First-principles data

r2SCAN meta-GGA gives a neutral N vacancy defect (Vac_N) (site 2 of 2) in trigonal Ga2Hf8C3N3 (P-3m1) (48-atom simulation cell) a density of states within about 0.4 eV of the Fermi level of 0.288 states/eV per atom. DFT (PBEsol) gives trigonal CuAgIr3Ru5 (P3m1) a density of states within about 0.4 eV of the Fermi level of 1.013 states/eV per atom, a spin polarisation near the Fermi level of 0.29 % and a largest spin moment on one atom of 0.427 μB. DFT (PBEsol) gives monoclinic HfSnSi2O7 (C2) a shear modulus (Hill average) of 62.45 GPa, a Young's modulus (Hill average) of 160.1 GPa and a Poisson's ratio (Hill average) of 0.282. DFT (PBEsol) predicts that a neutral H interstitial in AlB2-type BaGa2 (P6/mmm) (24-atom cell) has a density of states within about 0.4 eV of the Fermi level of 0.574 states/eV per atom. HSE12 predicts that the (100) tetragonal NiLaAs2 surface (P4/nmm) (slab thickness = 5.9 Å) has a density of states within about 0.2 eV of the Fermi level of 0.412 states/eV per atom. r2SCAN meta-GGA gives Ag8P (I4/mmm) a density of states within about 0.2 eV of the Fermi level of 0.264 states/eV per atom. r2SCAN meta-GGA gives HfTa5C6 (C2/m) a density of states within about 0.4 eV of the Fermi level of 0.265 states/eV per atom. HSE06 hybrid DFT predicts that orthorhombic WSO2 (Cmmm) has a theoretical band gap of 0.00 eV. DFT (PBEsol) gives the (10-11) rhombohedral Sn2AuNi2Sb2 surface (R-3m) (slab thickness = 3.7 Å) (remark: doubtful) a work function of 4.49 eV. r²SCAN-L gives orthorhombic AlLiK2P2 (Ibam) a volume of 22.6 Å³/atom. r2SCAN meta-GGA predicts that a substitutional Bi impurity at the Te site (Bi_Te) in tetragonal SnGa2Te (I-42d) (site fraction 1/10) has a lattice constant a of 6.199 Å, a lattice constant c of 12.49 Å, a mean distance from the doped site to its 4 nearest neighbours of 2.733 Å and a change in volume per atom of 0.089 %. DFT (PBEsol) gives a substitutional Cd impurity at the Au site (Cd_Au) (site 3 of 4) in trigonal In3Au4Sb3 (P3m1) (dopant: Cd, 8.33%) (remark: doubtful) a density of states within about 0.4 eV of the Fermi level of 0.364 states/eV per atom. BLYP gives a neutral In-on-Ir antisite in Ti2Ir2In (P4/mbm) (40-atom cell, from the pure elements) (remark: doubtful: it includes the strain energy of another functional's geometry) a defect formation energy of 2.48 eV. optB86b-vdW gives rhombohedral Th2S2SeH2 (R-3m) (remark: doubtful: it includes the strain energy of another functional's geometry) an energy of formation of -1.55 eV/atom. HSE06 hybrid DFT predicts that a neutral O vacancy defect (Vac_O) (site 1 of 3) in double perovskite WCoCa2O6 (40 atoms per supercell, pure elements as reference) (remark: doubtful: it includes the strain energy of another functional's geometry) has a defect formation energy of 5.98 eV. vdW-DF-cx gives the (010) monoclinic WBaN3 surface (C2/m) (slab thickness = 3.9 Å) (remark: doubtful: it includes the strain energy of another functional's geometry) a surface energy of 0.94 J/m2. mBEEF predicts that the (001) monazite-type strontium selenate surface (slab thickness = 6.9 Å) has an ionization energy of 8.02 eV. HSEsol predicts that the (11-20) rhombohedral ZrSc2N2 surface (R-3m) (slab thickness = 9.6 Å) has a theoretical band gap of 0.00 eV. r²SCAN+rVV10 gives a neutral Y-on-Sc antisite (site 5 of 6) in YSc6GaN8 (Pmm2) (32-atom cell) (remark: doubtful: the cells may differ in a second way, such as a distortion that only some of them made, so their differences needn't come from the stated change) a theoretical widest gap near the Fermi level of 0.564 eV and a theoretical gap between filled and empty levels of 0.564 eV. DFT (PBEsol) gives a neutral Ga vacancy defect (Vac_Ga) in rhombohedral GaHf2N (R3m) (28-atom simulation cell) a density of states within about 0.4 eV of the Fermi level of 0.437 states/eV per atom. SevenNet-l3i5 (machine-learned potential) gives orthorhombic GaAlSc6O2 (Fmmm) a bulk modulus of 83 GPa. DFT (PBEsol) gives tetragonal Bi4Mg4Na2KCs (I4mm) a shear modulus (Hill average) of 9.28 GPa, a Young's modulus (Hill average) of 23.53 GPa, a highest zone-centre vibration of the computed cell of 266.7 cm⁻¹, an energy of mixing from KNaMg2Bi2 and CsNaMg2Bi2 in the P4mm structure of 7.804 meV/atom, a Poisson's ratio (Hill average) of 0.267 and a longitudinal speed of sound in a polycrystal of 2.471 km/s. r2SCAN meta-GGA gives VFe4AlSi2 (R-3m) a lattice constant a of 3.922 Å, a lattice constant c of 19.25 Å, a density of 6.947 g/cm³, a mean distance to the nearest neighbour of 2.387 Å and a shortest distance between two atoms of 2.379 Å. DFT (PBEsol) predicts that a substitutional Sc impurity at the Hf site (Sc_Hf) in rhombohedral FeV3Hf2 (R-3m) (site fraction 1/8) has a substitution energy of 0.69 eV. HSE06+D3(BJ) gives a neutral Hf vacancy defect (Vac_Hf) (site 3 of 3) in monoclinic Ta2Hf3S2Se8 (Cm) (30-atom simulation cell) a density of states within about 0.4 eV of the Fermi level of 0.160 states/eV per atom. r²SCAN+rVV10 predicts that a substitutional Ni impurity at the Mn site (Ni_Mn) in namansilite (MnNaSi2O6) (site fraction 1/4) has a net spin moment of the cell of 13 μB and a largest spin moment on one atom of 3.407 μB. HSE06 hybrid DFT gives the (100) orthorhombic TaZrN3 surface (Pnma) (slab thickness = 8.6 Å) a surface energy of 1.10 J/m2. SCAN+rVV10 predicts that the (11-20) rhombohedral HfSrP2 surface (R3m) (slab thickness = 11.5 Å) has an electron affinity of 3.33 eV. SevenNet-l3i5 (machine-learned potential) predicts that tetragonal Mo2Ti2N3 (I4/mmm) has a volume of 10.9 Å³/atom. r²SCAN+rVV10 predicts that orthorhombic InNa5O4 (Pmmn) (remark: doubtful: it includes the strain energy of another functional's geometry) has an energy of formation of -1.58 eV/atom. GAM predicts that a neutral Ta vacancy (8-fold site) in TaRu2RhAl2 (P4mm) (48-atom cell, from the pure elements) (remark: doubtful: it includes the strain energy of another functional's geometry) has a defect formation energy of 4.65 eV. HSE06 hybrid DFT predicts that the (100) surface of TiAlN (I-4m2) (4.2 Å film) (remark: doubtful: it includes the strain energy of another functional's geometry) has a surface energy of 1.19 J/m2.